DFT results

Cu2ZnSiSSe3 [No. 8], -0.8% (001) biaxial strain by HSE06 hybrid DFT → distance from selenium to the furthest atom in its first coordination sphere 2.490 Å, lattice strain perpendicular to the (001) planes 0.927 %
Ge3S5Se [No. 8], +3% (001) biaxial strain by r²SCAN+rVV10 → distance from selenium to the furthest atom in its first coordination sphere 2.544 Å, lattice strain perpendicular to the (001) planes -2.097 %
zirconium triselenide [No. 11], uniaxial [010] strain of +1% by r²SCAN+D3(BJ) → distance from selenium to the furthest atom in its first coordination sphere 2.882 Å, mean ε_trans -0.229 %
InGa5Se5S [No. 8], at p = 4 GPa by r²SCAN+D3(BJ) → distance from selenium to the furthest atom in its first coordination sphere 2.601 Å, volume change -9.204 %
As4Se3Te3 [Cm], -3% biaxial strain in the (100) plane by r²SCAN+D3(BJ) → distance from selenium to the furthest atom in its first coordination sphere 2.912 Å, lattice strain perpendicular to the (100) planes 2.644 %
Pb4SnS3Se2 [Imm2], -2% biaxial strain in the (100) plane by r2SCAN meta-GGA → distance from selenium to the furthest atom in its first coordination sphere 3.081 Å, lattice strain perpendicular to the (100) planes 1.533 %
Hg2Zn2Se3Te [Cm], -2.4% biaxial strain in the (001) plane by r2SCAN meta-GGA → distance from selenium to the furthest atom in its first coordination sphere 2.650 Å, lattice strain perpendicular to the (001) planes 2.832 %
Hf2SnPtSe8 [No. 10], uniaxial [100] strain of -2.4% by r²SCAN+D3(BJ) → distance from selenium to the furthest atom in its first coordination sphere 2.697 Å, mean ε_trans 0.843 %